First-principles data

(010)-oriented orthorhombic Zn5ReHf6 surface (space group Cmmm, orthorhombic) by RPBE → DFT-RPBE adsorption energy E_ads of Cl -2.34 eV, OH adsorption energy (RPBE) -2.00 eV, RPBE adsorption energy of Cl relative to that of OH -0.34 eV
Co3Ga2Sb (space group P4/nmm), (001) surface, slab: large by RPBE → DFT-RPBE adsorption energy E_ads of Cl -0.10 eV
orthorhombic SnNi3Ge (space group Pmma, orthorhombic) by RPBE (remark: −1.05 eV and −0.84 eV on other faces) → DFT-RPBE adsorption energy E_ads of Cl -0.73 eV
Mg3BeGa5 (space group P-62m), (11-21) surface, slab: large by RPBE (remark: relaxed again to a volume 8% larger than its try's) → DFT-RPBE adsorption energy E_ads of Cl -1.46 eV, OH adsorption energy (RPBE) -1.27 eV, RPBE adsorption energy of Cl relative to that of OH -0.19 eV
(0001)-oriented C36 Zn2Ta surface (space group P63/mmc, hexagonal), slab: large by RPBE → DFT-RPBE adsorption energy E_ads of Cl -2.12 eV, OH adsorption energy (RPBE) -1.67 eV, RPBE adsorption energy of Cl relative to that of OH -0.44 eV
(100)-oriented monoclinic CoSbTe surface (space group P21/c, monoclinic), slab: large by RPBE → DFT-RPBE adsorption energy E_ads of Cl -0.12 eV
TiGeSb (space group P4/nmm), (001) surface, slab: large by RPBE → DFT-RPBE adsorption energy E_ads of Cl -0.46 eV
orthorhombic ZnTi2N (space group Cmcm, orthorhombic) by RPBE (remark: −2.02 eV on another face) → DFT-RPBE adsorption energy E_ads of Cl -1.36 eV
(-212)-oriented triclinic Ga8Co9Sb2 surface (space group P-1, triclinic) by RPBE → DFT-RPBE adsorption energy E_ads of Cl -0.68 eV
Cu28Be3Ge5 (space group P31m), (0001) surface by RPBE (remark: relaxed again to a volume 13% larger than its try's) → DFT-RPBE adsorption energy E_ads of Cl -1.21 eV, OH adsorption energy (RPBE) -1.55 eV, RPBE adsorption energy of Cl relative to that of OH 0.34 eV
orthorhombic AlMoGe (space group F222, orthorhombic), slab: large by RPBE → DFT-RPBE adsorption energy E_ads of Cl -1.37 eV, OH adsorption energy (RPBE) -1.05 eV, RPBE adsorption energy of Cl relative to that of OH -0.32 eV
(0001)-oriented trigonal Zn36Ir36B surface (space group P3m1, trigonal), slab: large by RPBE → DFT-RPBE adsorption energy E_ads of Cl -1.21 eV, OH adsorption energy (RPBE) -1.31 eV, RPBE adsorption energy of Cl relative to that of OH 0.10 eV